Simulation summary

r²SCAN predicts that an yttrium–tin defect pair (Y(Hf)–Sn(Hf)) in m-hafnium oxide has a lowest energy found relative to the nearest pair (charge -1, 4.54 Å apart) of 0.07 eV. r²SCAN gives a carbon–carbon defect pair (C(N)–C(N)) in wurtzite aluminum nitride (P6_3mc) a lowest energy found relative to the nearest pair (charge -2, 4.37 Å apart) of -0.24 eV. r²SCAN gives a zinc–nitrogen defect pair (Zn(Ga)–N(O)) in IGZO (P2/m) (an ordered alloy) a lowest energy found relative to the nearest pair (charge -2, 3.94 Å apart) of -0.16 eV, a lowest energy found relative to the nearest pair (charge -2, 4.09 Å apart) of -0.21 eV and a lowest energy found relative to the nearest pair (charge -2, 5.03 Å apart) of -0.40 eV. r²SCAN gives Ga on In's site next to Si on In's site in bixbyite In2O3 (Ia-3) a lowest energy found relative to the nearest pair (charge +1, 5.08 Å apart) of 0.29 eV and a lowest energy found relative to the nearest pair (charge +1, 5.13 Å apart) of 0.24 eV.